First-principles data

When HfSiC2 (P3m1) is calculated with DFT-r2SCAN, the lowest q = 0 optical phonon frequency ν_opt (minus sign if imaginary) is 37.84 cm⁻¹.
When Cd3Se2Te (Cmc2_1) (uniaxial strain ε = -3.6% along [100]) is calculated with HSE06@PBE, the computed smallest direct gap is 1.324 eV.
When InGaAlAs3 (Imm2) is calculated with DFT-HSE06, the computed smallest direct gap is 1.328 eV.
When YB3O6 (Ibam) (+2.4% biaxial (100) strain at constant perpendicular cell length) is calculated with HSE06@PBE, the computed smallest direct gap is 7.077 eV.